DFT results

Within r2SCAN+rVV10, SiMe3(NMe2) adsorbed on GaAs(100)-(2×2), ending in As dimers with one H each (molecular adsorbate, areal density 0.78 nm⁻²) (remark: at best metastable, as a reacted form is lower in r2SCAN+rVV10) is found to have a deformation energy of the surface of 0.03 eV, a deformation energy of the adsorbate of 0.01 eV, an interaction energy of the deformed adsorbate and surface of -0.68 eV and a nonlocal dispersion term of the adsorption energy of -0.41 eV.

An O atom (neighbours Ga at 1.84 Å (which has 4 O), Zn at 1.93 Å (4 O), Zn at 2.03 Å (5 O), Zn at 2.04 Å (4 O); 3.05 Å from the defect) at interstitial H (charge -1; as H on metal; nearest metals Zn at 1.7 Å, Zn at 1.8 Å, Zn at 2.9 Å, Zn at 3.0 Å and Ga at 3.1 Å) in a-Ga-Zn-O (cation ratio Ga:Zn = 1:5) was studied in LAK on r2SCAN geometries (remark: such values missed their lab check; a learned potential made the glass; usually not the lowest form at this charge), where its quadrupole coupling C_Q of ¹⁷O equals 2.69 MHz and its field-gradient asymmetry η equals 0.73.

Within r2SCAN with HSE06 band edges, As_P in Ga3AlP4 in P-43m, cubic (chemically ordered alloy) is found to have an only stable charge of 0.00 e.

Co migration by the vacancy mechanism in MoSi2 in I4/mmm (on Si's site, paired with a vacancy of Si, rich limits set by the pure elements or spontaneous vacancies, ignoring other compounds) was studied in r²SCAN (remark: this method missed its lab check; may not be converged with the cell's size; an upper bound; diffusion in real samples may be far faster), where its activation energy of diffusion with equilibrium vacancies (Mo-rich) equals 2.43 eV and its activation energy of diffusion with equilibrium vacancies (Si-rich) equals 3.13 eV.

The etch step *OH + *OH → *O + H2O(g) (H2O forming from OH and a neighbouring OH; once the site has reacted with 2 HBr) on bare (111)-oriented bixbyite In2O3 surface (simulation box with 1.78 nm² in-plane area) was studied in r2SCAN+rVV10 (remark: not checked against measurements; other bonds change too; the initial surface may have a lower form), where its reaction energy (to the separated products, at the best site found) equals 2.32 eV.

gaseous Ta(OMe)3 (name: trimethoxotantalum) was studied in ωB97M-V//ωB97X-D3(BJ) (remark: the ion is at best metastable), where its Ta 6s share of the extra electron's orbital in the relaxed anion equals 5 % and its O 2p share of the extra electron's orbital in the relaxed anion equals 4 %.

Within r²SCAN, P63mc 4H-SiC with 1.56% substitution of C by S (7.6×10²⁰ cm⁻³) (periodic array of neutral dopants, site beside 4 Si (hexagonal), at the undoped r2SCAN lattice, site symmetry m) (remark: not checked against measurements; another form is close in energy, and other methods may prefer it) is found to have a mean nearest-neighbor distance of S of 2.240 Å, a shortest nearest-neighbor distance of S of 2.158 Å, a longest nearest-neighbor distance of S of 2.479 Å, a displacement of S from the lattice site of 0.08 Å, a mean nearest-neighbor distance of the replaced atom in the undoped host of 1.886 Å and a mean linear lattice strain if the cell were freed of 0.283 %.

Within r²SCAN, an SnS-type monolayer of Sn2SeTe (Sn and Se above, Sn and Te below) (in a form with the polar displacement turned along the zigzag axis, on the polar form's lattice) (remark: not checked against measurements) is found to have an energy relative to the polar form of 118.81 meV per 4-atom cell.

Within PBEsol on HSE06 geometries, the Sn_Hf–W_Hf pair in baddeleyite-type HfO2 (q = +1, S = 1/2, approximately C1 symmetry) is found to have a net spin on all the Hf atoms of 0.06 electrons, a net spin on all the O atoms of 0.26 electrons, a net spin on all the Sn atoms of 0.00 electrons and a net spin on all the W atoms of 0.68 electrons.

Within PBEsol, the band of the antisymmetric Si-O stretch of O bonded to two Si (one mode per cell) at the reacting site after the step O-H* + SiMe3(NMe2) → O-SiMe3* + HNMe2 on α-quartz SiO2(10-10), vicinal silanol density 7.6 nm⁻² (computational cell 1.3 nm² in area) (remark: not checked against measurements; the product may have lower forms) is found to have an infrared intensity (per cell, field normal to the surface) of 180 km/mol.

SiHMe3 adsorbed on fluorinated rutile TiO2(110), with 5.2 terminal F and 5.2 bridging F per nm² (molecular adsorbate, areal density 0.87 nm⁻²) was studied in r2SCAN+rVV10 (remark: the surface is metastable, as it has a lower form; at best metastable, as a reacted form is lower in r2SCAN+rVV10), where its net Bader charge on the adsorbate equals 0.03 e and its vacuum level shift on adsorption equals 0.08 eV.

an O vacancy near the interface of monoclinic ZrO2(001) on amorphous SiO2 (1.9 Å into the amorphous SiO2 from interface 2, at a site bonded to 2 Si, Fermi level at the VBM of monoclinic ZrO2, against O2 molecules) was studied in HISS (remark: one site in one model; not checked against measurements), where its formation energy (charge +1) equals 3.95 eV and its formation energy (charge 0) equals 5.64 eV.